Calculated properties

An O atom (neighbours Ga at 1.87 Å (which has 4 O), Zn at 1.99 Å (5 O), In at 2.22 Å (6 O), In at 2.29 Å (6 O)) in amorphous InGaZnO4 (cooled at 3 K/ps) (defect-free, quenched sample 8, 1 eV broadening, energy scale calibrated to ZnO's measured peak) was studied in r²SCAN with a full core hole (remark: not checked against measurements; a learned potential made the glass), where its cross section at the 1st of 4 maxima in the O K-edge NEXAFS spectrum equals 1.06 Mb, its σ_abs at O K-edge peak 2 of 4 equals 1.05 Mb, its oxygen K-edge X-ray absorption cross section at peak 3 of 4 equals 0.49 Mb and its O K-edge XAS intensity at the top of peak 4 of 4 (as a cross section) equals 0.44 Mb.
An O atom (neighbours Ga at 1.85 Å (which has 4 O), Ga at 1.90 Å (5 O), In at 2.12 Å (6 O); 3.77 Å from the defect) at an O vacancy (charge +2; the missing O was bonded to 2 Ga and 1 Zn; nearest metals Zn at 2.0 Å, Ga at 2.4 Å, Ga at 3.0 Å, Zn at 3.5 Å and In at 3.6 Å) in amorphous In-Ga-Zn oxide (In:Ga:Zn = 1:4:1) (1 eV broadening, energy scale calibrated to ZnO's measured peak) was studied in LAK with a full core hole on r²SCAN geometries (remark: not checked against measurements; a learned potential made the glass), where its cross section at the 1st of 2 maxima in the O K-edge NEXAFS spectrum equals 1.08 Mb and its σ_abs at O K-edge peak 2 of 2 equals 0.91 Mb.